B2 InY (Pm-3m); optB88-vdW; density of states within about 0.2 eV of the Fermi level 0.540 states/eV per atom; mean Fermi velocity 4.234 10⁵ m/s; shear modulus (Hill average) 19.84 GPa; Young's modulus (Hill average) 53.60 GPa; elastic constant C11 67.71 GPa; elastic constant C12 55.92 GPa
Sr2In6Si (No. 164); r2SCAN+rVV10+SOC; density of states within about 0.2 eV of the Fermi level 0.405 states/eV per atom
Co3Pd2Fe3 (No. 156), in the Co3Pd2Ge3 lattice; HSE12s; density of states within about 0.2 eV of the Fermi level 0.388 states/eV per atom; spin polarisation near the Fermi level -50.32 %; largest spin moment on one atom 3.534 μB
Ag7In (No. 47), in the Ag7Al lattice; PBEsol; density of states within about 0.2 eV of the Fermi level 0.263 states/eV per atom; shear modulus (Hill average) 34.17 GPa; Young's modulus (Hill average) 94.89 GPa; Poisson's ratio (Hill average) 0.389; longitudinal speed of sound in a polycrystal 4.133 km/s; transverse speed of sound in a polycrystal 1.765 km/s
Mn4NiC2As (No. 187), +1.6% equibiaxial strain in (11-20); HISS; density of states within about 0.2 eV of the Fermi level 0.367 states/eV per atom; spin polarisation near the Fermi level -26.84 %; largest spin moment on one atom 3.150 μB
CePt2Zn3 (No. 191), -2% equibiaxial strain in (0001); PBEsol (remark: doubtful); density of states within about 0.2 eV of the Fermi level 1.278 states/eV per atom; largest spin moment on one atom 0.253 μB
Sc3Au4 (No. 139), in the Sc3Cu4 lattice; MS-PBEl; density of states within about 0.2 eV of the Fermi level 0.945 states/eV per atom
Nb3Co2PdSi3 (P3m1); LAK; density of states within about 0.2 eV of the Fermi level 0.393 states/eV per atom
TaMoSi2C4 (No. 156); WC; density of states within about 0.2 eV of the Fermi level 0.405 states/eV per atom
TiSn2Se6, 2D slab, isotropic in-plane strain of +1%; PBEsol; density of states within about 0.2 eV of the Fermi level 0.241 states/eV per atom; energy relative to the unstrained cell 1.790 meV/atom; mean in-plane stress, positive in tension 0.723 N/m
CaLaZn (No. 107), ε = +1.6% along [100], all other strain components zero; PBEsol; density of states within about 0.2 eV of the Fermi level 0.845 states/eV per atom; mean Fermi velocity 2.807 10⁵ m/s; energy relative to the unstrained cell 1.265 meV/atom; uniaxial stress, positive in tension 0.911 GPa
CrV3P4 (No. 6), +2% biaxial (001) strain at constant perpendicular cell length; HSE06; density of states within about 0.2 eV of the Fermi level 0.422 states/eV per atom; energy relative to the unstrained cell 11.77 meV/atom; mean in-plane stress, positive in tension 6.937 GPa
BiGaTe3 (No. 160), in the BiSbTe3 lattice; MS-PBEl (remark: doubtful: it relaxed to a cell whose proportions differ from the given one's by over 8%); density of states within about 0.2 eV of the Fermi level 0.637 states/eV per atom
Rh3Pt4 (No. 71), uniaxial [001] strain of +2.4%; PBEsol; density of states within about 0.2 eV of the Fermi level 1.760 states/eV per atom; energy relative to the unstrained cell 6.776 meV/atom; uniaxial stress, positive in tension 5.750 GPa
Sc5Pt4Zn (No. 123); MS-PBEl; density of states within about 0.2 eV of the Fermi level 0.509 states/eV per atom
MgLa4Ag2Zn (No. 166), uniaxial [0001] strain of +0.5%; v2-sregTM; density of states within about 0.2 eV of the Fermi level 1.179 states/eV per atom